Crystal & Symmetry & System & Method & Mean-field TC from linear-response exchange parameters [K] & Paramagnetic Curie temperature θp from linear-response theory [K] & Magnon bandwidth from linear-response theory [meV] & Spin wave stiffness coefficient calculated by the linear-response method [meV Å²] \\
\hline
MnCo5Ga2 & P4/mmm & transition: Curie & r²SCAN linear response & 1507 & 1367 & 926 & 648 \\
ScZrFe4 & F-43m & transition: Curie & r²SCAN linear response & 1926 & 1926 & 818 & 768 \\
Fe4Ni & I4/m & transition: Curie & r²SCAN linear response & 2420 & 2420 & 726 & 470 \\